Computed values

We ran r2SCAN with spin–orbit coupling on holes in BrLuS in Pmmn and found that its highest power factor over relaxation time (300 K) is 6.1 ×10¹⁰ W/(m K² s), its highest power factor over relaxation time (600 K) is 18 ×10¹⁰ W/(m K² s) and its highest power factor over relaxation time (900 K) is 32 ×10¹⁰ W/(m K² s). When As2Se2S in C2/m (at 300 K) is calculated with r2SCAN+rVV10, the median free path (heat carriers) is 8.3 nm, the median speed (heat carriers) is 1.7 km/s and the median lifetime (heat carriers) is 4.6 ps. When PaS2I in Pmmn (at 600 K) is calculated with r2SCAN+rVV10, the median free path (heat carriers) is 11 nm, the median speed (heat carriers) is 1.6 km/s and the median lifetime (heat carriers) is 7.4 ps. We ran r2SCAN with spin–orbit coupling on holes in RbSc5Te8 in C2/m (remark: The undoped crystal's own electrons and holes change the coefficient by 10 μV/K or more up to 10¹⁹ per cm³ at 600 K and up to 10¹⁹ at 900 K, and the second set's often at heavier doping and lower temperature too. Those values hang on the gap, and on giving electrons and holes the same relaxation time. r2SCAN usually makes a gap too narrow. HSE06 gives these bands a gap of 0.71 eV) and found that its Seebeck coefficient at 300 K (doping 1e+18 per cm³) is 358 μV/K, its Seebeck coefficient at 300 K (doping 1e+19 per cm³) is 181 μV/K, its Seebeck coefficient at 300 K (doping 1e+20 per cm³) is 81 μV/K and its Seebeck coefficient at 300 K (doping 1e+21 per cm³) is 17 μV/K. We ran r2SCAN+rVV10 on MnSe₃Zr in P2₁/m (T/K = 600) and found that its lattice thermal conductivity (a) is 0.65 W/(m K), its lattice thermal conductivity (b) is 1.2 W/(m K) and its lattice thermal conductivity (c) is 0.86 W/(m K). When LiNSr in P4₂/mmc (T/K = 300) is calculated with DFT (r2SCAN), the lattice thermal conductivity is 12 W/(m K), the isotopically pure lattice thermal conductivity is 12 W/(m K), the lattice thermal conductivity in 100 nm grains is 8.6 W/(m K), the lattice thermal diffusivity is 6.3 mm²/s, the isochoric heat capacity is 1.91 MJ/(m³ K) and the heat capacity weighted anharmonic linewidth percent of frequency is 1.8. We ran r2SCAN with spin–orbit coupling on conduction-band electrons in Ag₂GaInSe₄ in I4̄ (remark: The undoped crystal's own electrons and holes change the coefficient by 10 μV/K or more up to 10¹⁸ per cm³ at 900 K, and the second set's often at heavier doping and lower temperature too. Those values hang on the gap, and on giving electrons and holes the same relaxation time. r2SCAN usually makes a gap too narrow. HSE06 gives these bands a gap of 1.15 eV) and found that its Seebeck coefficient at 600 K (doping 1e+18 per cm³) is -282 μV/K and its Seebeck coefficient at 600 K (doping 1e+19 per cm³) is -120 μV/K. When As₄Ga₂MgSi in I4̄2m is calculated with DFT (r2SCAN) (remark: signs depend on the cell's orientation), the piezoelectric strain coefficient (d14) is 1.1 pC/N and the piezoelectric strain coefficient (d36) is 1.2 pC/N.